formula	space group	system	theory	remark	result
Au	Fm-3m	Si on Au's site at the coherent twin boundary on (111), relative to its site in the bulk	r2SCAN (VASP)	not checked against measurements	E_site at d = 0.0 Å from the fault center (hexagonal layer) -0.022 eV; site energy ΔE in a cubic (ABC) stacking environment, 2.4 Å from the central plane of the planar defect -0.013 eV; site energy ΔE in a cubic (ABC) stacking environment, 4.8 Å from the central plane of the planar defect -0.002 eV
cadmium selenide (CdSe)	P6_3mc, no. 186	Te_Se at the (0001) I2 stacking fault, charge q = 0, vs. the same site in the bulk crystal	PBEsol on rescaled r2SCAN geometries (VASP)	not checked against measurements	E_site (cubic stacking, 0.4 Å from the fault midplane toward the anion face) -0.007 eV; site energy at 3.1 Å from the fault center toward the cation face (cubic stacking) -0.006 eV
silicon carbide (SiC)	F-43m, no. 216	Cu interstitial at the (111) intrinsic stacking fault, net charge +1, measured from its minimum-energy bulk position on whichever side of the polar fault is lower in energy	HSE06 on r2SCAN geometries (VASP)	not checked against measurements; uncertain by about 0.01 eV from the potential step across the fault	site energy at 1.6 Å from the fault center toward the cation face, next to 3 C 0.335 eV; site energy at 4.1 Å from the fault center toward the cation face, next to 4 C 0.012 eV